{"compound": "V₃W₂Cr", "space_group": "Cmmm", "method": "r²SCAN", "V_zz(W) [×10²¹ V/m²]": -2.86, "tungsten electric field gradient (EFG) asymmetry parameter": 0.63, "V_zz(Cr) [×10²¹ V/m²]": 1.19, "chromium electric field gradient (EFG) asymmetry parameter": 0.42, "size of the Cr NMR quadrupolar coupling C_Q [MHz]": 4.31, "highest nuclear quadrupole resonance frequency of chromium [MHz]": 2.22}
{"compound": "Ta₆Mo₅Cr", "space_group": "Immm", "method": "r²SCAN", "V_zz(Cr) [×10²¹ V/m²]": 0.53, "chromium electric field gradient (EFG) asymmetry parameter": 0.31, "size of the Cr NMR quadrupolar coupling C_Q [MHz]": 1.91, "highest nuclear quadrupole resonance frequency of chromium [MHz]": 0.971}
{"compound": "La₆Ir₃Pd", "space_group": "P2₁/m", "method": "r²SCAN", "V_zz(Pd) [×10²¹ V/m²]": -4.79, "palladium electric field gradient (EFG) asymmetry parameter": 0.17, "size of the Pd NMR quadrupolar coupling C_Q [MHz]": 76.4, "highest nuclear quadrupole resonance frequency of palladium [MHz]": 22.8}
{"compound": "Cu₂GeSe₄", "space_group": "I4̄2m", "method": "r²SCAN", "V_zz(Cu) [×10²¹ V/m²]": 0.15, "copper electric field gradient (EFG) asymmetry parameter": 0.00, "size of the Cu NMR quadrupolar coupling C_Q [MHz]": 0.819, "highest nuclear quadrupole resonance frequency of copper [MHz]": 0.410, "V_zz(Ge) [×10²¹ V/m²]": 0.09, "germanium electric field gradient (EFG) asymmetry parameter": 0.00}
{"compound": "Rb₂TlRuCl₆", "space_group": "I4/m", "method": "r2SCAN+rVV10", "V_zz(Rb) [×10²¹ V/m²]": -2.40, "rubidium electric field gradient (EFG) asymmetry parameter": 0.00, "size of the Rb NMR quadrupolar coupling C_Q [MHz]": 7.73, "highest nuclear quadrupole resonance frequency of rubidium [MHz]": 3.87, "V_zz(Tl) [×10²¹ V/m²]": 1.88, "thallium electric field gradient (EFG) asymmetry parameter": 0.00}
{"compound": "Y₃CoGa₃Sn₂", "space_group": "P6̄2m", "method": "r²SCAN", "V_zz(Ga) [×10²¹ V/m²]": -9.03, "gallium electric field gradient (EFG) asymmetry parameter": 0.31, "size of the Ga NMR quadrupolar coupling C_Q [MHz]": 37.3, "highest nuclear quadrupole resonance frequency of gallium [MHz]": 19.0, "V_zz(Sn) [×10²¹ V/m²]": -17.1, "tin electric field gradient (EFG) asymmetry parameter": 0.00}
{"compound": "MgPdRh₂O₆", "space_group": "Cmmm", "method": "r²SCAN", "V_zz(Mg) [×10²¹ V/m²]": 2.41, "magnesium electric field gradient (EFG) asymmetry parameter": 0.20, "size of the Mg NMR quadrupolar coupling C_Q [MHz]": 11.6, "highest nuclear quadrupole resonance frequency of magnesium [MHz]": 3.46, "V_zz(Rh) [×10²¹ V/m²]": -7.56, "rhodium electric field gradient (EFG) asymmetry parameter": 0.47}
{"compound": "CuPd2Te2", "space_group": "Ibam", "method": "r²SCAN", "V_zz(Cu) [×10²¹ V/m²]": 1.23, "copper electric field gradient (EFG) asymmetry parameter": 0.79, "size of the Cu NMR quadrupolar coupling C_Q [MHz]": 6.53, "highest nuclear quadrupole resonance frequency of copper [MHz]": 3.59, "V_zz(Pd) [×10²¹ V/m²]": 1.47, "palladium electric field gradient (EFG) asymmetry parameter": 0.07}
{"compound": "La₈AgIn₂", "space_group": "Immm", "method": "r²SCAN", "V_zz(Ag) [×10²¹ V/m²]": 5.13, "silver electric field gradient (EFG) asymmetry parameter": 0.84, "V_zz(In) [×10²¹ V/m²]": -3.69, "indium electric field gradient (EFG) asymmetry parameter": 0.17, "size of the In NMR quadrupolar coupling C_Q [MHz]": 68.9, "highest nuclear quadrupole resonance frequency of indium [MHz]": 11.5}
{"compound": "AgCuHgSnSe₄", "space_group": "I4̄", "method": "r2SCAN+rVV10", "V_zz(Sn) [×10²¹ V/m²]": 2.04, "tin electric field gradient (EFG) asymmetry parameter": 0.00, "V_zz(Se) [×10²¹ V/m²]": 24.0, "selenium electric field gradient (EFG) asymmetry parameter": 0.59}
{"compound": "C₂₀H₁₄ClN", "space_group": "P1̄", "method": "r2SCAN+rVV10", "V_zz(N) [×10²¹ V/m²]": -9.44, "nitrogen electric field gradient (EFG) asymmetry parameter": 0.22, "size of the N NMR quadrupolar coupling C_Q [MHz]": 4.67, "highest nuclear quadrupole resonance frequency of nitrogen [MHz]": 3.75, "V_zz(Cl) [×10²¹ V/m²]": 34.1, "chlorine electric field gradient (EFG) asymmetry parameter": 0.12}
{"compound": "Na₃Sc₂IrO₆", "space_group": "C2/m", "method": "r²SCAN", "V_zz(Sc) [×10²¹ V/m²]": 1.55, "scandium electric field gradient (EFG) asymmetry parameter": 0.01, "size of the Sc NMR quadrupolar coupling C_Q [MHz]": 8.23, "highest nuclear quadrupole resonance frequency of scandium [MHz]": 1.76}
{"compound": "LaCu2Sb2O4Se2", "space_group": "I4/mmm", "method": "r2SCAN+rVV10", "V_zz(O) [×10²¹ V/m²]": 8.90, "oxygen electric field gradient (EFG) asymmetry parameter": 0.87, "size of the O NMR quadrupolar coupling C_Q [MHz]": 5.51, "highest nuclear quadrupole resonance frequency of oxygen [MHz]": 1.49, "V_zz(Se) [×10²¹ V/m²]": -6.25, "selenium electric field gradient (EFG) asymmetry parameter": 0.00}
{"compound": "Ba₂Pd₆InBi", "space_group": "C2/m", "method": "r²SCAN", "V_zz(Ba) [×10²¹ V/m²]": 1.93, "barium electric field gradient (EFG) asymmetry parameter": 0.10, "size of the Ba NMR quadrupolar coupling C_Q [MHz]": 11.0, "highest nuclear quadrupole resonance frequency of barium [MHz]": 5.51, "V_zz(In) [×10²¹ V/m²]": -25.7, "indium electric field gradient (EFG) asymmetry parameter": 0.09}
{"compound": "BaAg₂SbTe₄", "space_group": "I222", "method": "r2SCAN+rVV10", "V_zz(Ag) [×10²¹ V/m²]": -11.8, "silver electric field gradient (EFG) asymmetry parameter": 0.28, "V_zz(Ba) [×10²¹ V/m²]": -1.85, "barium electric field gradient (EFG) asymmetry parameter": 0.38, "size of the Ba NMR quadrupolar coupling C_Q [MHz]": 10.6, "highest nuclear quadrupole resonance frequency of barium [MHz]": 5.41}
{"compound": "Ca₆ZnIn₃", "space_group": "P2₁/m", "method": "r²SCAN", "V_zz(Zn) [×10²¹ V/m²]": 3.20, "zinc electric field gradient (EFG) asymmetry parameter": 0.37, "size of the Zn NMR quadrupolar coupling C_Q [MHz]": 9.44, "highest nuclear quadrupole resonance frequency of zinc [MHz]": 2.76}